Simulation summary

Au2CaBa (110) (P4/mmm, #123), 5.3-Å-thick slab by PBEsol -> density of states within about 0.2 eV of the Fermi level 0.683 states/eV per atom
Ni2Co4Ru (100) (I4mm, #107), 3.8-Å-thick slab by PBEsol -> density of states within about 0.2 eV of the Fermi level 1.521 states/eV per atom, spin polarisation near the Fermi level -53.05 %, largest spin moment on one atom 1.937 μB
PtBa2 (11-20) (R-3m, #166), 13.5-Å-thick slab by LDA -> density of states within about 0.2 eV of the Fermi level 0.642 states/eV per atom
AlPd5Mg2 (100) (Pbam, #55), 5.4-Å-thick slab by r2SCAN+SOC -> density of states within about 0.2 eV of the Fermi level 0.357 states/eV per atom
UBN (Cmcm), (100) surface, 3.5 Å film by r²SCAN -> density of states within about 0.2 eV of the Fermi level 1.773 states/eV per atom
YHfSb (P4/nmm), (100) surface, 8.5 Å film by optB86b-vdW -> density of states within about 0.2 eV of the Fermi level 1.163 states/eV per atom
CoMoGe (001) (Pnma, #62), 6.9-Å-thick slab by PBEsol -> density of states within about 0.2 eV of the Fermi level 1.054 states/eV per atom
FeHf4, (100) thin film, slab thickness of about 12 Å by HSE06 -> density of states within about 0.2 eV of the Fermi level 0.662 states/eV per atom, spin polarisation near the Fermi level 10.14 %, largest spin moment on one atom 1.769 μB
Al2CoRh (110) (Fm-3m, #225), 4.1-Å-thick slab by r²SCAN -> density of states within about 0.2 eV of the Fermi level 0.743 states/eV per atom
CaCs4F5 (001) (I4/m, #87), 9.0-Å-thick slab by r2SCAN+SOC -> density of states within about 0.2 eV of the Fermi level 0.290 states/eV per atom
AlGaCu (100) (P4/nmm, #129), 22.4-Å-thick slab by optB88-vdW -> density of states within about 0.2 eV of the Fermi level 0.346 states/eV per atom
AgPt2B (100) (P21/m, #11), 11.2-Å-thick slab by r2SCAN+SOC -> density of states within about 0.2 eV of the Fermi level 0.323 states/eV per atom